Si + Lu system (two neutral atoms in free space), lowest electronic state found, positive if the Lu end is positive by scalar-relativistic r2SCAN => dipole moment function μ(R) at R = 2 Å 4.35 D, dipole moment function μ(R) at R = 2.2 Å 3.60 D
gaseous Ru(allyl)2(cod), name: bis(allyl)(1,5-cyclooctadiene)ruthenium by ωB97M-V without VV10//ωB97X-D3(BJ) => μ 0.19 D
gaseous GaH3(PH3) by PBE0-D3(BJ) => electric dipole moment 3.78 D, ε_HOMO -7.89 eV, computed HOMO-LUMO energy gap 7.23 eV, ZPE correction to the electronic energy 122.4 kJ mol⁻¹, standard molar entropy S°_m(298 K) 307 J/(mol K), strongest infrared absorption peak, harmonic wavenumber 1941 cm⁻¹
an isolated pair of neutral Mo and Ta atoms, lowest electronic state found, positive if the Ta end is positive by scalar-relativistic r2SCAN => dipole moment function μ(R) at R = 1.4 Å -1.33 D, dipole moment function μ(R) at R = 1.5 Å -1.55 D, dipole moment function μ(R) at R = 1.6 Å -1.60 D, dipole moment function μ(R) at R = 1.8 Å -1.56 D, dipole moment function μ(R) at R = 2 Å -1.06 D
gaseous Ti(OMe)4(OH2) by PBE0-D3(BJ) => electric dipole moment 0.33 D, ε_HOMO -7.42 eV, computed HOMO-LUMO energy gap 6.57 eV, ZPE correction to the electronic energy 505.1 kJ mol⁻¹, standard molar entropy S°_m(298 K) 555 J/(mol K), strongest infrared absorption peak, harmonic wavenumber 1143 cm⁻¹
an isolated pair of neutral Zn and Tc atoms, lowest electronic state found, positive if the Tc end is positive by scalar-relativistic r2SCAN => dipole moment function μ(R) at R = 2.2 Å 0.45 D, dipole moment function μ(R) at R = 2.4 Å 0.37 D
gaseous GeCl3(OH) by PBE0-D3(BJ) => electric dipole moment 1.37 D, ε_HOMO -9.52 eV, computed HOMO-LUMO energy gap 7.53 eV, ZPE correction to the electronic energy 47.1 kJ mol⁻¹, standard molar entropy S°_m(298 K) 371 J/(mol K), strongest infrared absorption peak, harmonic wavenumber 3881 cm⁻¹
gaseous MoH(O)(BH2O)I2 by ωB97X-D3(BJ) => dipole moment μ 1.41 D